| compound | symmetry | case | method | remark | substitutional energy [eV] |
|---|---|---|---|---|---|
| Fe$_{3}$ZrB$_{2}$ | No. 191 | Ga$_{B}$, 1 out of 12 | DFT-HSE06 | doubtful: it includes the strain energy of another functional's geometry | 0.40 |
| SnSrS$_{2}$ | No. 26 | O$_{S}$ (next to 4 Sn and 2 Sr), 1 out of 16 | MACE-MPA-0 (machine-learned potential) | - | -1.11 |
| ordered Ga$_{0.5}$Al$_{0.5}$As$_{0.625}$Sb$_{0.375}$ | No. 156 | Zn$_{Ga}$ (site 2 of 4), 1 out of 12 | PET-OMat-S (machine-learned potential) | - | 0.36 |
| Hf2Ge | I4/mcm | Lu substituting for Hf, 1 in 16 | DFT-PBEsol | - | 0.48 |
| Mo$_{3}$W$_{2}$Ta$_{3}$ | No. 166 | Nb$_{Ta}$, 1 out of 12 | DFT-HSE06 | - | 0.13 |
| Ga$_{4}$ZnIr$_{3}$Ca$_{2}$ | No. 115 | Cd$_{Ga}$ (site 2 of 3), 1 out of 16 | SG4 | doubtful: it includes the strain energy of another functional's geometry | 1.47 |
| rock-salt lead telluride | No. 225 | Zn$_{Pb}$, 1 out of 16 | DFT-HSE06 | doubtful: it includes the strain energy of another functional's geometry | 0.50 |
| wolframite-type magnesium molybdate | - | Cr$_{Mo}$, 1 out of 4 | r2SCAN+rVV10 | doubtful: it includes the strain energy of another functional's geometry | 2.46 |
| SnSb2Te4 | R-3m | Mn substituting for Sn, 1 in 4 | MACE-MPA-0 (machine-learned potential) | doubtful: it includes the strain energy of another functional's geometry | 0.45 |
| HfGe3O8 | C2/m | Ga substituting for Ge (site 2 of 2), 1 in 9 | r2SCAN+D3(BJ) | - | 1.19 |
| YbRh$_{2}$Si$_{2}$ (ytterbium rhodium silicide) | No. 139 | Pd$_{Rh}$, 1 out of 10 | DFT-r2SCAN | - | 0.73 |
| Mo$_{6}$VNb | No. 123 | Re$_{Mo}$ (site 2 of 3), 1 out of 24 | MACE-MPA-0 (machine-learned potential) | - | -0.11 |
| double perovskite ReZnBa$_{2}$O$_{6}$ | - | Pb$_{Ba}$, 1 out of 8 | SevenNet-0 (machine-learned potential) | - | 4.20 |
| orthorhombic indium monosulfide | No. 58 | Ir$_{In}$, 1 out of 16 | DFT-PBEsol | - | 0.99 |
| ordered Sc$_{0.25}$In$_{0.375}$Ga$_{0.375}$N | No. 156 | Cd$_{Ga}$ (site 1 of 3), 1 out of 12 | optB88-vdW | doubtful: it includes the strain energy of another functional's geometry | 2.75 |
| HfSrP$_{2}$O$_{8}$ | No. 12 | Ge$_{P}$, 1 out of 6 | DFT-HSE06 | - | 5.32 |
| AlAgSiSe$_{4}$ | No. 82 | Zn$_{Ag}$, 1 out of 5 | DFT-HSE06 | doubtful: it includes the strain energy of another functional's geometry | 1.18 |
| HfTaAg | P4/nmm | Mo substituting for Ta, 1 in 8 | optB88-vdW | doubtful: it includes the strain energy of another functional's geometry | -0.29 |
| RuRbCl$_{6}$ | No. 166 | F$_{Cl}$, 1 out of 24 | optB88-vdW | doubtful: it includes the strain energy of another functional's geometry | -1.41 |
| GeSi3C3Sn | Amm2 | N substituting for C (4-fold site), 1 in 12 | SevenNet-0 (machine-learned potential) | - | -1.40 |
| TaHf$_{2}$S$_{4}$Se$_{2}$ | No. 2 | Cl$_{Se}$, 1 out of 8 | rVV10 | doubtful: the cell isn't fully relaxed | -1.14 |
| kesterite copper zinc germanium sulfide | - | Re$_{Cu}$ (site 1 of 2), 1 out of 10 | DFT (LDA) | doubtful: it includes the strain energy of another functional's geometry | 3.50 |
| TaMo$_{2}$VS$_{8}$ | No. 25 | Bi$_{Mo}$ (site 2 of 2), 1 out of 4 | DFT (LDA) | doubtful: it includes the strain energy of another functional's geometry | 5.64 |
| V3Co | Pm-3n | Au substituting for Co, 1 in 8 | DFT-r2SCAN | - | 0.58 |
| InTlK$_{2}$O$_{4}$ | No. 10 | Ga$_{Tl}$, 1 out of 6 | DFT-r2SCAN | - | -2.53 |
| L12 Rh$_{3}$Ti | - | Nb$_{Ti}$, 1 out of 8 | DFT-HSE06 | - | 0.18 |
| fergusonite lutetium niobate | - | Sr$_{Lu}$, 1 out of 4 | DFT-PBEsol | - | 4.19 |
| Ga$_{4}$Zn$_{3}$PtCa$_{2}$ | No. 115 | Zr$_{Ca}$, 1 out of 8 | DFT-PBEsol | doubtful | 0.66 |
| Pd$_{9}$Nb$_{2}$Y | No. 139 | Zn$_{Pd}$ (site 1 of 4), 1 out of 18 | DFT-PBEsol | - | 0.65 |
| ordered HfS$_{0.5}$Se$_{1.5}$ | No. 156 | Zr$_{Hf}$ (next to 6 Se), 1 out of 8 | MACE-MPA-0+D3(BJ) (machine-learned potential) | - | 0.07 |
| Fe$_{2}$Si$_{3}$ | No. 164 | Al$_{Fe}$, 1 out of 18 | DFT-PBEsol | - | 1.38 |
| ordered Sr$_{0.375}$Ca$_{0.625}$ | No. 65 | La$_{Ca}$ (site 2 of 3), 1 out of 20 | PET-OMat-S (machine-learned potential) | - | 0.46 |